1. m-O₂Zr, complex formed by Y on the Zr site and Ta on the Zr site, charge -1, spin 1/2, about C1 symmetry, nucleus: Zr with 7 O at 2.05 to 2.28 Å, 3.43 Å from the atom with the most spin: DD-PBE0 on HSE06 geometries (remark: not checked against measurements) ⁹¹Zr quadrupole coupling constant C_Q -23.4 MHz
2. splitting of Hf(HBr)(NH)Br₃* into Hf(NH)Br₃* + HBr* on the mixed hafnium/nitrogen-terminated HfN(100) surface: harmonic transition-state theory on optB88-vdW//rev-vdW-DF2 (remark: the same calculation in rev-vdW-DF2 missed its lab check on barriers; freeing the products takes more than this barrier; only an estimate, as no saddle converged; a reactant or product has no intact minimum) base-10 logarithm of the forward reaction rate constant in s⁻¹ at 200 °C 9.7, base-10 logarithm of the forward reaction rate constant in s⁻¹ at 300 °C 10.2, base-10 logarithm of the forward reaction rate constant in s⁻¹ at 400 °C 10.6
3. splitting of the Si–Si bond of the Si model cluster Si(OH)₃-Si(OH)₃ on reaction with the HF₂⁻ anion under aqueous conditions, 3 added explicit waters, c(etchant) = 1 mol/L, along the associative path: LC-ωPBE-D3(BJ)/SMD//B3LYP-D4 (remark: this method missed its lab check) ΔG(separated reactants → reactant complex) at 25 °C 13.3 kJ mol⁻¹, free energy of the Si–F bond-forming transition state TS1 relative to the isolated reactants at 25 °C 36.3 kJ mol⁻¹, Gibbs energy change from the separated reactants to the first intermediate (adduct) at 25 °C 21.0 kJ mol⁻¹, G_rel of the second TS (Si–Si bond rupture, 25 °C, zero at the isolated reactants) 93.8 kJ mol⁻¹, ΔG(IM2) relative to isolated reactants (bond cleaved, new group on central atom, T = 25 °C) 58.9 kJ mol⁻¹, TS3 free energy referenced to the free reactants (H transfer, 25 °C) 60.2 kJ mol⁻¹
4. hexagonal La₂O₃ [P-3m1, #164], complex formed by an O vacancy and Al on the La site, charge -1, spin 1/2, on the O site with 4 La at a mean 2.39 Å, about Cs symmetry, nucleus: O with 4 La at 2.33 to 2.43 Å, 2.43 Å from the atom with the most spin, mean of 2 alike: hybrid DFT (HSE06) smallest-magnitude principal value of the ¹⁷O hyperfine tensor 1.38 MHz, ¹⁷O HFC principal value A_ii (second largest in magnitude) 1.69 MHz, oxygen-17 hyperfine interaction tensor eigenvalue farthest from zero -10.2 MHz, core-polarisation term of the isotropic ¹⁷O HFCC 2.69 MHz